First-principles data

According to PBEsol, an Al_Pt center in Cu3Au-type VPt3 (1/24 substitution) has a substitution energy of -0.92 eV.
According to rev-vdW-DF2, ordered Ti0.5Zr0.5S2 in C2/c, No. 15 has a mean atomic volume of 20.6 Å³ per atom.
At the HSE06 level, the (100) surface of BeZnS2 in Pna21 (12.4 Å film) shows an electron affinity (EA) of 2.55 eV.
According to LDA, a Ti_Fe center in L12 Ni3Fe in Pm-3m, No. 221 (25% Ti substitution) has a D(E) averaged from about 0.4 eV below to about 0.4 eV above EF of 0.862 states/eV per atom, a DOS spin polarization near EF of -40.83 %, a total spin magnetic moment of the cell of 14.12 μ_B and a highest spin moment of any atom of 2.898 μ_B.
At the r2SCAN level, Mg2Y3Sc in P4/mmm shows an enthalpy of formation of -0.06 eV per atom.
According to rVV10, a H_i (q = 0) center in AlBr4 in P-1, No. 2 (vs. pure elements, 30 atoms/cell) has a formation enthalpy of 2.22 eV.
According to PBEsol, NiGa3 in P42/mnm has a mean atomic volume of 15.7 Å³ per atom.
At the optB88-vdW level, a Ga_Pt center in platinum ditelluride in C2/m, No. 12 (1/12 substitution) shows a D(E) averaged from about 0.4 eV below to about 0.4 eV above EF of 0.269 states/eV per atom.
At the PBEsol level, Mg2ScCu in I4/mmm shows an enthalpy of formation of -0.13 eV per atom.
At the HSE06 level, a V_Pt (q = 0) center (site 1 of 4) in Pt9ZnIn2 in P4/mmm, No. 123 (vs. pure elements, 24 atoms/cell) (remark: doubtful: it includes the strain energy of another functional's geometry) shows a formation enthalpy of 2.06 eV.
According to LDA, Ti4Cu2O in Fd-3m has a D(E) averaged from about 0.4 eV below to about 0.4 eV above EF of 0.987 states/eV per atom and a highest spin moment of any atom of 0.000 μ_B.
At the HISS level, an isolated sheet of TaMo2S3Se3 in Cm, No. 8 (2-layer-thick film) shows a D(E) averaged from about 0.2 eV below to about 0.2 eV above EF of 0.230 states/eV per atom.
At the PBEsol level, a V_Li (q = 0) center in a sheet of LiH2N (48 atoms/cell) (remark: doubtful: the moment doesn't fit the electron count, so bands are partly filled on this k-mesh) shows a total spin magnetic moment of the cell of 0.667 μ_B and a highest spin moment of any atom of 0.032 μ_B.
According to HSE06, a (11-20)-oriented surface of MnFe2Ni in P3m1, No. 156 (slab thickness = 4.9 Å) (remark: doubtful: it includes the strain energy of another functional's geometry) has a specific surface energy of 1.34 J m⁻².
According to r2SCAN+rVV10, KLaTi2O6 in C2/m, No. 12 has a calculated maximum gap around the Fermi energy of 3.944 eV and a calculated gap between the highest occupied and lowest unoccupied levels of 3.944 eV.
According to PBEsol+DMFT, a V_Co (q = 0) center in CoNi2Cu in P4/mmm, No. 123 (32 atoms/cell) has a largest long-lived d-shell local moment in the paramagnetic state of 1.243 μ_B and a largest instantaneous d-shell magnetic moment of 1.741 μ_B.